rhombohedral CuCo3W2 (R-3m); r2SCAN; formation energy: 0.1 eV per atom